DFT results

Task: estimate the optB88-vdW//rev-vdW-DF2 result for CoCp(CO) adsorbed on Co(0001) (remark: the same calculation in rev-vdW-DF2 missed its lab check).
Answer: formation energy ΔE_f with respect to solid cobalt and gaseous CH4, H2O and H2 5.86 eV

Task: estimate the ωB97M-V//r²SCAN+rVV10 result for F/AlN(0001) (top Al atoms 3/4 NH2, 1/4 NH3) (areal density of adsorbates: 1.00 nm⁻²) (remark: not checked against measurements; the slab has an unscreened polarization field).
Answer: ΔE_ads (negative means binding) -1.85 eV and adsorption energy referenced to half a gas-phase F2 molecule -1.03 eV

Q: What does HSE06 on r²SCAN+rVV10 geometries give for HfO2 in the polar orthorhombic Pca2_1 phase ((011) epitaxial film, in-plane biaxial strain -3%) (remark: not checked against measurements)?
A: The calculated band gap E_g is 6.07 eV.

Task: estimate the DFT (r2SCAN) result for an O atom (bonded to 4 In; 3.85 Å from the defect) at an O vacancy holding one H (charge +1; as H on metal; the missing O was bonded to 4 In; nearest metals In at 2.0 Å, In at 2.1 Å, In at 2.4 Å, In at 2.4 Å and In at 3.7 Å) in In2O3 with an amorphous structure (remark: such values missed their lab check; a learned potential made the glass; the sign means little, as η is near 1).
Answer: ¹⁷O QCC (C_Q) -1.46 MHz and electric field gradient asymmetry parameter 0.96

Task: estimate the transition-state theory on rev-vdW-DF2//r²SCAN+rVV10 result for the reaction [C4H9O3P]H* + HfI4 → [C4H9O3P]HfI3* + HI at a full inhibitor layer of butylphosphonic acid (bound by BuPO3H2 + OH* → PC4H10O3* + H2O; 3.4 per nm²), less one molecule per cell, on amorphous SiO2 with 4.1 OH per nm² (1.45 nm² cell, gas at 10 Pa) (remark: not checked against measurements; a chelated product may be lower; from a constrained structure, not a true saddle; one patch of a glass that a learned potential made; the products lie above the transition state; the slab has a lower form; with estimated vibrations).
Answer: log10(r_net / s⁻¹) per site at 150 °C, competing reactions neglected 4.0, log10(r_net / s⁻¹) per site at 250 °C, competing reactions neglected 3.9 and log10(r_net / s⁻¹) per site at 350 °C, competing reactions neglected 3.9

Task: estimate the LAK on r²SCAN geometries result for an O atom (bonded to 2 In and 1 Ga at 1.85 to 2.11 Å) in underdense amorphous InGaZnO4 of density 4.75 g/cm³ (melt-quench model no. 5, without defects) (remark: such values missed their lab check; a learned potential made the glass).
Answer: ¹⁷O QCC (C_Q) 5.10 MHz

Task: estimate the rev-vdW-DF2 result for the reaction CH2CCH* → CH2* + CHC* on Si-terminated NiSi2(111) (remark: this method missed its lab check).
Answer: activation barrier relative to the adsorbed reactant 2.19 eV

Task: estimate the r²SCAN-D4//ωB97X-D3(BJ) result for gaseous ZrCp2Me (name: bis(cyclopentadienyl)(methyl)zirconium) (remark: not checked against measurements).
Answer: VIE 5.77 eV and adiabatic ionization energy 5.75 eV

Task: estimate the ωB97M-V//ωB97X-D3(BJ) result for the reaction SeOBr(g) + e⁻ → SeO⁻(g) + Br(g) (remark: not checked against measurements).
Answer: thermodynamic threshold energy at 0 K 0.26 eV

Q: What does RPBE give for adsorbed HI on bare Rh(111) (non-dissociative adsorption, θ = 1.01 nm⁻²) (remark: the same calculation in r2SCAN+rVV10 missed its lab check; at best metastable, as a reacted form is lower in r2SCAN+rVV10)?
A: The ΔE_ads (negative means binding) is -0.18 eV.

Task: estimate the HSE06 on r²SCAN geometries result for a Ga atom (bonded to 4 O; 3.73 Å from the defect) at interstitial H (charge +1; as a hydroxyl; nearest metals Ga at 2.4 Å, In at 2.5 Å, Ga at 2.5 Å, Zn at 2.6 Å and Ga at 2.9 Å) in amorphous In-Ga-Zn oxide (In:Ga:Zn = 2:2:1) (remark: such values missed their lab check; a learned potential made the glass).
Answer: ⁷¹Ga quadrupole coupling C_Q (eQV_zz/h) 18.4 MHz

Task: estimate the RPBE//r²SCAN+rVV10 result for the etch step (*Si)SiCl3 → *SiCl + SiCl2(g) (SiCl2 leaving; once the site has reacted with 2 Cl2) on Si(100)-(2×1), with one Cl on each dimer atom (1.18 nm² cell) (remark: not checked against measurements; includes the strain of a crowded layer).
Answer: reaction energy excluding product desorption -0.02 eV

Task: estimate the RPBE//rev-vdW-DF2 result for the reaction Si(CH3)2(N(C(CH3)(NCH3))(CH3))* → Si(CH3)(N(C(CH3)(NCH3))(CH3))* + CH3* on Ir(111) (remark: only an estimate, as no saddle converged).
Answer: activation barrier relative to the adsorbed reactant 0.60 eV

Task: estimate the HSE06 on r²SCAN+rVV10 geometries result for AbA/BcB/CaC-stacked 3-layer MoSe2 (stacking written from the bottom layer up, anion sites capitalized, field D/ε0 applied normal to the layers, positive toward the top, no relaxation in the field) (remark: not checked against measurements).
Answer: perpendicular electronic 2D polarizability α_2D/ε_0 (slope of potential step vs. external field) 16.59 Å

Task: estimate the transition-state theory on r²SCAN-D4//PBE0-D3(BJ) result for the gas-phase reaction AlH2(NiPr2) → AlH2(NHiPr) + propene (remark: not checked against measurements).
Answer: log10[k∞(200 °C)/s⁻¹] -17.5, log10[k∞(300 °C)/s⁻¹] -12.1 and log10[k∞(400 °C)/s⁻¹] -8.2

Task: estimate the DFT (r2SCAN) result for oxygen vacancy with incorporated nitrogen near the interface between amorphous Al2O3 and the amorphous In3GaZn2O8 beneath it (6.7 angstroms inside the In3GaZn2O8 (amorphous) from interface 2) (remark: one site in one model; the defect moves or rebonds away from this site; a lower structure may be missing; not checked against measurements).
Answer: energy required to remove the N atom to a free neutral atom at fixed defect charge +2 1.36 eV and energy released on binding a free N atom, with the Fermi level at the conduction-band minimum of amorphous In3GaZn2O8 2.00 eV

Task: estimate the harmonic transition-state theory on RPBE//rev-vdW-DF2 result for O atom transfer from adsorbed CCCC(C)O to the Al-terminated θ-CuAl2(001) surface, leaving CCCCC* (remark: the surface itself rearranges).
Answer: log10(k_f/s⁻¹) at 200 °C 5.5, log10(k_f/s⁻¹) at 300 °C 6.9, log10(k_f/s⁻¹) at 400 °C 7.8 and log10(k_rev/s⁻¹) at 300 °C, per site at unit coverages -6.5

Task: estimate the ωB97X-D3(BJ) result for gaseous SbH2(iPr)⁺ (doublet, cation of: dihydrido(isopropyl)antimony).
Answer: ZPVE 2.919 eV

Q: What does r²SCAN+rVV10 give for the reaction NH2* + BuNH2 → C4H10N* + NH3 (BuNH2 = butylamine) on NH2/NH-terminated amorphous Si3N4 (4.3 NH2/nm², 4.3 NH/nm²) (1.16 nm² surface unit cell) (remark: this method missed its lab check on barriers; a higher saddle may lie on the way; its edge-sharing tetrahedra may be unusually reactive; one patch of a glass that a learned potential made; the slab has a lower form)?
A: The activation energy from the adsorbed state is 1.83 eV and the TS energy relative to separated reactants is 0.91 eV.

Task: estimate the rev-vdW-DF2 result for adsorbed Mo(NH)(CO)3 on β-phase Mo2N(001) with a mixed Mo–N termination.
Answer: total net Bader charge summed over the adsorbate atoms -1.99 e, work function shift on adsorption at 1 adsorbate per 1.08 nm² 0.73 eV and top harmonic vibrational frequency of the adsorbed species 3363 1/cm

Task: estimate the rev-vdW-DF2 result for the reaction SiHF3* → SiHF2* + F* on Ru(0001) (remark: this method missed its lab check; the path may rise further; it probably has a faster way to split; only an estimate, as no saddle converged).
Answer: activation barrier relative to the adsorbed reactant 0.72 eV and transition-state energy referenced to the vapour-phase reactant 0.51 eV

Task: estimate the PBEsol (partly with r²SCAN force constants) + T-matrix result for Pb incorporated on the Al sublattice in α-Al2O3 (charge state +1) (remark: not checked against measurements; the defect's scattering is probably a little low; a weak resonance can come from the cell's size).
Answer: phonon-scattering resonance frequency f_res 3.1 THz

Q: What does PBEsol on r²SCAN+rVV10 geometries give for a free-standing (101) slab of tetragonal (P42/nmc) HfO2 with 6 cation layers (2 La on Hf sites and 1 O vacancy per 45 Å² cell, dopants in the innermost layers, clean surfaces, indices of the 3.6 × 3.6 × 5.2 Å bulk cell) (remark: not checked against measurements; includes the doped film's leaving its phase)?
A: The energy to incorporate lanthanum from hexagonal La2O3 while expelling monoclinic HfO2 is -0.537 eV per La and the magnitude of the doping-induced change in the vacuum-level step is 0.43 eV.

Q: What does ωB97M-V//ωB97X-D3(BJ) give for the reaction TeHF(g) + e⁻ → TeH⁻(g) + F(g) (remark: not checked against measurements)?
A: The thermodynamic threshold energy at 0 K is 1.38 eV.